First-principles data

AsMnPd [P31m], neutral antisite Mn on the As sublattice (MnAs) (next to 6 Mn and 3 Pd), 27-atom supercell, elemental reference states | SCAN (remark: doubtful: it includes the strain energy of another functional's geometry) | formation energy: 2.3 eV
ZrTiH4 [C2/m], neutral O interstitial, 24-atom cell, from the pure elements | r²SCAN | formation energy: -3.1 eV